Compound & Symmetry & Theory & Mean atomic volume [Å3/atom] \\
\hline
monoclinic Fe$_{3}$O$_{2}$F$_{5}$ & P2$_{1}$/c & r2SCAN+U & 11.6 \\
orthorhombic ordered Cs$_{0.5}$Rb$_{0.5}$Cu$_{2}$F$_{6}$ & Pmn2$_{1}$ & r2SCAN+rVV10 & 14.2 \\
triclinic Sc$_{4}$CS$_{5}$ & P$\bar{1}$ & r2SCAN & 19.8 \\
triclinic CuIrO$_{3}$ & P$\bar{1}$ & r2SCAN & 10.5 \\